- trigonal ZrVI₆ (No. 162), Br_I defect, on 1 of 18 sublattice sites: rVV10 (remark: not the ground state) substitutional energy -0.42 eV
- orthorhombic Ga₃AlP₂As₂ (No. 38), Si_As defect, on 1 of 8 sublattice sites: r2SCAN meta-GGA substitutional energy 1.94 eV
- tetragonal CaYSn₂ (No. 123), As_Sn defect, on 1 of 16 sublattice sites: DFT (PBEsol) substitutional energy -0.31 eV
- trigonal Ca₉Sn₃O₂ (No. 164), As_Sn defect (site 2 of 2), on 1 of 6 sublattice sites: r2SCAN+rVV10 substitutional energy 0.07 eV
- tetragonal Ag₂Cu₂TiS₄ (No. 121), Sc_Ti defect, on 1 of 4 sublattice sites: DFT-LDA (remark: doubtful: it includes the strain energy of another functional's geometry) substitutional energy 0.41 eV
- wollastonite-type CaGeO₃, Bi_Ge defect (site 2 of 3), on 1 of 6 sublattice sites: DFT (PBEsol) substitutional energy 3.73 eV
- tetragonal Mn₃Al₄ (No. 139), Zn_Mn defect (8-fold site), on 1 of 15 sublattice sites: r2SCAN+rVV10 (remark: doubtful: it includes the strain energy of another functional's geometry) substitutional energy 0.57 eV
- K2LiNiF6 (Fm-3m), Rb-for-K substitution, sublattice concentration 1/6: r2SCAN meta-GGA (remark: doubtful) substitutional energy 0.12 eV
- orthorhombic Hf₂ZrIrAu₂Al₃ (No. 38), Na_Zr defect, on 1 of 4 sublattice sites: DFT-LDA (remark: doubtful: it includes the strain energy of another functional's geometry) substitutional energy 2.21 eV
- tetragonal SnS₂ (No. 141), Ta_Sn defect, on 1 of 8 sublattice sites: r2SCAN meta-GGA (remark: doubtful) substitutional energy -1.44 eV
- monoclinic ZnWO₄, Si_Zn defect, on 1 of 4 sublattice sites: WC (remark: doubtful: it includes the strain energy of another functional's geometry) substitutional energy 0.35 eV
- monoclinic Zr₆AlC₄ (No. 11), Pb_Al defect, on 1 of 4 sublattice sites: r2SCAN+SOC (remark: doubtful: it includes the strain energy of another functional's geometry) substitutional energy 0.08 eV
- orthorhombic Ba₂SiO₄ (No. 62), In_Si defect, on 1 of 4 sublattice sites: SevenNet-l3i5 (machine-learned potential) substitutional energy 7.79 eV
- hexagonal Ti (No. 191), Ni_Ti defect (14-fold site), on 1 of 36 sublattice sites: r2SCAN meta-GGA substitutional energy 0.57 eV
- TaMo3S4Se4, Te substituting for S (site 2 of 4) in a sheet, 1 in 12: vdW-DF-C09 (remark: doubtful: it includes the strain energy of another functional's geometry) substitutional energy 1.62 eV
- tetragonal SnSi₅C₆ (No. 115), Sb_Sn defect, on 1 of 4 sublattice sites: BLYP (remark: doubtful: it includes the strain energy of another functional's geometry) substitutional energy 1.69 eV
- trigonal TaSi₂ (No. 153), Mo_Ta defect, on 1 of 9 sublattice sites: SCAN+rVV10 (remark: doubtful: it includes the strain energy of another functional's geometry) substitutional energy 0.09 eV
- Y2CoPtC (P4/mmm), Cu substituting for Co, 1 in 6: r2SCAN meta-GGA substitutional energy 0.55 eV
- BaLu2O4 (I41/amd), P substituting for O, 1 in 16: DFT (PBEsol) substitutional energy 6.07 eV
- Ti4C2GeSn (P-6m2), In substituting for Sn, 1 in 4: MACE-MPA-0 (machine-learned potential) substitutional energy 0.19 eV
- tetragonal SrTiO₃, C_O defect (4-fold site), on 1 of 24 sublattice sites: SOGGA substitutional energy 8.81 eV
- monoclinic HfS₃ (No. 11), Y_Hf defect, on 1 of 8 sublattice sites: PET-OMat-S+D3(BJ) (machine-learned potential) substitutional energy 0.03 eV
- VPd4Ni3Ge4 (P-4m2), Li substituting for Ni (site 3 of 3), 1 in 12: DFT (PBEsol) substitutional energy 0.37 eV
- NbTeBr3 (P2/c), Se substituting for Te, 1 in 8: r2SCAN meta-GGA (remark: doubtful: it includes the strain energy of another functional's geometry) substitutional energy -0.41 eV
- orthorhombic GaBNP (No. 26), Ge_B defect, on 1 of 8 sublattice sites: HSE06 hybrid DFT (remark: doubtful: it includes the strain energy of another functional's geometry) substitutional energy 2.26 eV
- B13C2 (R-3m), In substituting for B (next to 2 C), 1 in 26: SCAN (remark: doubtful: it includes the strain energy of another functional's geometry) substitutional energy 2.88 eV
- orthorhombic AgBi₃O₄Br₂ (No. 38), Ge_Bi defect (site 2 of 3), on 1 of 9 sublattice sites: HSE06 hybrid DFT substitutional energy 0.66 eV
- Y3TaO7 (Cmcm), Hf substituting for Y (8-fold site), 1 in 12: HSE06 hybrid DFT substitutional energy 2.65 eV
- Sr2AuGa4Ge3 (P-4m2), Hg substituting for Au, 1 in 4: HSE06 hybrid DFT substitutional energy 0.62 eV
- monoclinic In₃GaAl₂Sb₆ (No. 3), Tl_Al defect, on 1 of 4 sublattice sites: HSE06 hybrid DFT substitutional energy 0.76 eV
- rhombohedral Nb₆Zn₇ (No. 166), In_Zn defect (6-fold site), on 1 of 28 sublattice sites: PET-OMAD-S (machine-learned potential) substitutional energy 0.42 eV
- 4H-Ge, Ir_Ge defect (site 2 of 2), on 1 of 32 sublattice sites: SevenNet-l3i5 (machine-learned potential) substitutional energy 1.40 eV